First-principles data

Crystal  Symmetry  System  Functional  Number of Li atoms inserted per formula unit
anatase titanium dioxide  -  element: Li  the filling of voids (r2SCAN)  1
KFeSi<sub>4</sub>O<sub>10</sub>  P2<sub>1</sub>2<sub>1</sub>2  element: Li  the filling of voids (a learned potential's choice of filling)  1
NiTi(PO<sub>4</sub>)<sub>2</sub>  C2/m  element: Li  the filling of voids (a learned potential's choice of filling)  1
GeV<sub>2</sub>O<sub>6</sub>  P-1  -  the filling of voids (a learned potential's choice of filling)  1
VWO<sub>5</sub>  P2<sub>1</sub>2<sub>1</sub>2<sub>1</sub>  element: Li  the filling of voids (a learned potential's choice of filling)  1